First-principles data

Compound & Space group & System & Method & Density of states N(E) averaged over approximately E_F ± 0.2 eV [states/eV per atom] \\
\hline
CaPt2Au4 & I4/mmm, #139 & uniaxially strained by -1.2% along [110] & HISS & 0.269 \\